Calculated properties

formula & symmetry & system & functional & remark & result \\
\hline
LuCu4In & F-43m, no. 216 & - & PET-OMat-S (machine-learned potential) & without LO-TO splitting & ω_max(Γ) 272 cm-1 \\
ScGa4AlAs6 & P3m1, no. 156 & - & r2SCAN & - & theoretical bandgap 1.09 eV \\
ordered W0.75Mo0.25S1.25Se0.75 & P3m1, no. 156 & uniaxial [11-20] strain of +1.6% & rVV10 & - & E_strain 2.820 meV/atom; uniaxial stress (+ tensile, − compressive) 2.829 GPa \\
Ni3SnN & Pm-3m, no. 221 & (111)-plane biaxial strain: +3%, cell clamped out of plane & r2SCAN & - & D(E) averaged from about 0.2 eV below to about 0.2 eV above E_F 0.696 states/eV per atom; E_strain 24.51 meV/atom; direction-averaged in-plane stress σ_ip (positive for tension) 10.46 GPa \\
Na4Zn & I4/mmm, no. 139 & - & PBEsol & - & bulk modulus B 10 GPa \\
ordered Mg0.2Hg0.8S0.2Te0.8 & I-4m2, no. 119 & -1.5% biaxial strain parallel to (001) & r2SCAN & - & atomic volume 32.8 Å³/atom \\
Mg3CdHgSeTe4 & Cm & - & PET-OMAD-S (machine-learned potential) & - & polycrystalline shear modulus in the Voigt-Reuss-Hill approximation 11.23 GPa; VRH-averaged elastic modulus E 30.65 GPa; maximum phonon frequency at Γ (simulation cell) 273.9 cm-1; enthalpy of mixing ΔH_mix from the Imm2 end members Cd4HgSeTe4 and Mg4HgSeTe4 -2.345 meV/atom; Poisson's ratio (Voigt–Reuss–Hill average) 0.364; longitudinal sound velocity v_l (polycrystalline) 3.243 km s⁻¹ \\
Zn3SeTe2 & P3m1, no. 156 & - & PBEsol & - & heat of formation -0.47 eV atom⁻¹ \\